DFT results

compound	space group	system	method	total energy per atom referenced to zero strain [meV atom⁻¹]	direction-averaged in-plane stress σ_ip (positive for tension) [GPa]
Hf3Ta2N5	C2/m	+2.4% biaxial strain in the (001) plane	PET-MAD-S 1.6 (machine-learned potential)	17.27	10.15